{"compound": "NbRu3Si4", "space_group": "R3", "method": "DFT (PBEsol)", "elastic tensor component C33 [GPa]": 410.9, "elastic tensor component C44 [GPa]": 81.34, "Poisson's ratio ν_H in the Hill approximation": 0.302, "isotropic aggregate V_P [km/s]": 6.750, "polycrystalline transverse sound velocity [km/s]": 3.596, "Debye temperature (elastic) [K]": 502.2}
{"compound": "CSi5", "space_group": "Imm2", "system": "at 3 GPa", "method": "Tersoff (force field)", "remark": "doubtful: it relaxed to a cell whose proportions differ from the given one's by over 8%", "atomic volume [A^3/atom]": 15.6}
{"compound": "AlCa2Mg3", "space_group": "R-3m", "method": "HSE06 hybrid DFT", "remark": "doubtful: it includes the strain energy of another functional's geometry", "E_f [eV/atom]": -0.15}
{"compound": "Al6Ba2BiSb", "space_group": "Amm2", "method": "HISS", "DOS within ~0.2 eV of E_F [states/eV per atom]": 0.294}